Simulation summary

Cr4GaNaS8 in #216 / r2SCAN meta-GGA / absolute value of the nuclear quadrupole coupling constant of gallium: 0.778 MHz / highest Ga NQR frequency: 0.389 MHz / Cr-site V_zz: -0.73 ×10²¹ V/m² / chromium electric field gradient (EFG) asymmetry parameter: 0.21 / absolute value of the nuclear quadrupole coupling constant of chromium: 2.63 MHz / highest Cr NQR frequency: 1.33 MHz
Ca(NH2SO3)2·4H2O in #15 / r2SCAN+rVV10 / absolute value of the nuclear quadrupole coupling constant of nitrogen: 4.77 MHz / highest N NQR frequency: 4.10 MHz / S-site V_zz: 0.83 ×10²¹ V/m² / sulfur electric field gradient (EFG) asymmetry parameter: 0.90 / absolute value of the nuclear quadrupole coupling constant of sulfur: 1.39 MHz / highest S NQR frequency: 0.780 MHz
Ba2Cd2Sb4Th in #12 / r2SCAN+rVV10 / absolute value of the nuclear quadrupole coupling constant of thorium: 1015 MHz / highest Th NQR frequency: 302 MHz / Cd-site V_zz: 3.97 ×10²¹ V/m² / cadmium electric field gradient (EFG) asymmetry parameter: 0.38
NaIrH2Cl8 in C2/m / r2SCAN+rVV10 / absolute value of the nuclear quadrupole coupling constant of hydrogen: 0.156 MHz / highest H NQR frequency: 0.118 MHz
Cr2InO8Rb in #12 / r2SCAN meta-GGA / absolute value of the nuclear quadrupole coupling constant of indium: 21.5 MHz / highest In NQR frequency: 3.40 MHz / Cr-site V_zz: 1.01 ×10²¹ V/m² / chromium electric field gradient (EFG) asymmetry parameter: 0.64 / absolute value of the nuclear quadrupole coupling constant of chromium: 3.65 MHz / highest Cr NQR frequency: 1.95 MHz
B2Mo2Sc in #127 / r2SCAN meta-GGA / absolute value of the nuclear quadrupole coupling constant of molybdenum: 2.15 MHz / highest Mo NQR frequency: 0.606 MHz / B-site V_zz: -0.09 ×10²¹ V/m² / boron electric field gradient (EFG) asymmetry parameter: 0.89 / absolute value of the nuclear quadrupole coupling constant of boron: 0.085 MHz / highest B NQR frequency: 0.048 MHz
As2Rh5Sr in #71 / r2SCAN meta-GGA / absolute value of the nuclear quadrupole coupling constant of arsenic: 77.5 MHz / highest As NQR frequency: 38.8 MHz
B2NiO6Sn in #148 / r2SCAN+U / absolute value of the nuclear quadrupole coupling constant of oxygen: 5.52 MHz / highest O NQR frequency: 1.59 MHz
Co3Cu4O12Y in #204 / r2SCAN+U / absolute value of the nuclear quadrupole coupling constant of oxygen: 6.41 MHz / highest O NQR frequency: 1.85 MHz
BaPt2Zn in #166 / r2SCAN meta-GGA / absolute value of the nuclear quadrupole coupling constant of zinc: 28.3 MHz / highest Zn NQR frequency: 8.50 MHz
Br3CaRb in #62 / r2SCAN+rVV10 / absolute value of the nuclear quadrupole coupling constant of calcium: 0.265 MHz / highest Ca NQR frequency: 0.055 MHz
MgZnSe2 in Pnma / r2SCAN+rVV10 / absolute value of the nuclear quadrupole coupling constant of zinc: 6.68 MHz / highest Zn NQR frequency: 1.81 MHz
As2BaPd2Pt in #139 / r2SCAN meta-GGA / absolute value of the nuclear quadrupole coupling constant of arsenic: 61.5 MHz / highest As NQR frequency: 30.8 MHz
Cl18CsLuNb6 in #163 / r2SCAN meta-GGA / absolute value of the nuclear quadrupole coupling constant of lutetium: 182 MHz / highest Lu NQR frequency: 38.9 MHz / Nb-site V_zz: -3.61 ×10²¹ V/m² / niobium electric field gradient (EFG) asymmetry parameter: 0.11 / absolute value of the nuclear quadrupole coupling constant of niobium: 27.9 MHz / highest Nb NQR frequency: 4.65 MHz
Bi2(AsO5)(OH) in Cm / r2SCAN meta-GGA / absolute value of the nuclear quadrupole coupling constant of hydrogen: 0.286 MHz / highest H NQR frequency: 0.216 MHz / As-site V_zz: -1.42 ×10²¹ V/m² / arsenic electric field gradient (EFG) asymmetry parameter: 0.95 / absolute value of the nuclear quadrupole coupling constant of arsenic: 10.7 MHz / highest As NQR frequency: 6.11 MHz
RbVBr5 in Imm2 / r2SCAN+U+rVV10 / absolute value of the nuclear quadrupole coupling constant of vanadium: 13.8 MHz / highest V NQR frequency: 2.94 MHz
GaGe5Mn6Zr in #187 / r2SCAN meta-GGA / absolute value of the nuclear quadrupole coupling constant of manganese: 42.6 MHz / highest Mn NQR frequency: 12.1 MHz / Ga-site V_zz: -9.15 ×10²¹ V/m² / gallium electric field gradient (EFG) asymmetry parameter: 0.00 / absolute value of the nuclear quadrupole coupling constant of gallium: 37.8 MHz / highest Ga NQR frequency: 18.9 MHz
Ba2Ge4Ir4Mg in #63 / r2SCAN meta-GGA / absolute value of the nuclear quadrupole coupling constant of magnesium: 14.5 MHz / highest Mg NQR frequency: 4.21 MHz
Au4Ca2MgZn3 in #115 / r2SCAN meta-GGA / absolute value of the nuclear quadrupole coupling constant of magnesium: 0.634 MHz / highest Mg NQR frequency: 0.190 MHz
Ga2H8KRb in #148 / r2SCAN meta-GGA / absolute value of the nuclear quadrupole coupling constant of potassium: 0.723 MHz / highest K NQR frequency: 0.361 MHz / Ga-site V_zz: 0.63 ×10²¹ V/m² / gallium electric field gradient (EFG) asymmetry parameter: 0.00 / absolute value of the nuclear quadrupole coupling constant of gallium: 2.60 MHz / highest Ga NQR frequency: 1.30 MHz
Nb2Co2AlBi in I-42d / r2SCAN meta-GGA / absolute value of the nuclear quadrupole coupling constant of cobalt: 46.2 MHz / highest Co NQR frequency: 8.94 MHz / Al-site V_zz: -0.65 ×10²¹ V/m² / aluminum electric field gradient (EFG) asymmetry parameter: 0.00 / absolute value of the nuclear quadrupole coupling constant of aluminum: 2.29 MHz / highest Al NQR frequency: 0.686 MHz
LaO2SbSe in #63 / r2SCAN meta-GGA / absolute value of the nuclear quadrupole coupling constant of antimony: 309 MHz / highest Sb NQR frequency: 92.4 MHz / O-site V_zz: 5.41 ×10²¹ V/m² / oxygen electric field gradient (EFG) asymmetry parameter: 0.82 / absolute value of the nuclear quadrupole coupling constant of oxygen: 3.35 MHz / highest O NQR frequency: 0.912 MHz
Cu2SnTi in #123 / r2SCAN meta-GGA / absolute value of the nuclear quadrupole coupling constant of titanium: 7.48 MHz / highest Ti NQR frequency: 1.60 MHz / Sn-site V_zz: 17.9 ×10²¹ V/m² / tin electric field gradient (EFG) asymmetry parameter: 0.00
C14H12MnN2O6 in #14 / r2SCAN+rVV10 / absolute value of the nuclear quadrupole coupling constant of manganese: 17.7 MHz / highest Mn NQR frequency: 5.32 MHz